Simulation summary

MACE-MPA-0 (machine-learned potential) gives Mn₂Fe₂PdPt (P2/m, #10) (remark: not the ground state) a lowest optical phonon at the zone centre (negative if imaginary) of 70.01 cm⁻¹.
r2SCAN+D3(BJ) gives NaLi2AcP2 (P-3m1) (-4.5% biaxial strain in the (0001) plane) a lowest optical phonon at the zone centre (negative if imaginary) of 111.0 cm⁻¹.
HSE06 gives V₂WB₆ (R-3m, #166) a lowest optical phonon at the zone centre (negative if imaginary) of 210.0 cm⁻¹.
EAM (force field) predicts that TiTaCu (P4/nmm) has a lowest optical phonon at the zone centre (negative if imaginary) of 87.90 cm⁻¹.
PBEsol predicts that CsNaOsO₄ (I-4, #82) (-1% biaxial strain in the (100) plane) has a lowest optical phonon at the zone centre (negative if imaginary) of 70.76 cm⁻¹.
PBEsol gives MgAu₂O₄ (I4₁/a, #88) a lowest optical phonon at the zone centre (negative if imaginary) of -58.93 cm⁻¹, a mean electronic relative permittivity of 7.386 and a long-wavelength refractive index (mean over directions) of 2.718.
HSE06 gives CaPdSiN (P4/nmm, #129) a lowest optical phonon at the zone centre (negative if imaginary) of 101.3 cm⁻¹.
r2SCAN+D3(BJ) gives CsAgOsO₄ (I-4, #82) a lowest optical phonon at the zone centre (negative if imaginary) of 51.93 cm⁻¹.
HSE06 predicts that Sc₂GeTe (P6₃/mmc, #194) has a lowest optical phonon at the zone centre (negative if imaginary) of 77.95 cm⁻¹.
r2SCAN+D4 gives CsKAuSb (P2₁/m, #11) (at 2 GPa) a lowest optical phonon at the zone centre (negative if imaginary) of 40.59 cm⁻¹.
r²SCAN gives ZnFe₇N₂ (I4/mmm, #139) a lowest optical phonon at the zone centre (negative if imaginary) of 49.81 cm⁻¹.
PBEsol predicts that Nb3W5 (C2) has a lowest optical phonon at the zone centre (negative if imaginary) of 145.5 cm⁻¹, an electron-phonon coupling constant λ of 0.216 and an electrons' mean free path at 300 K of 19.88 nm.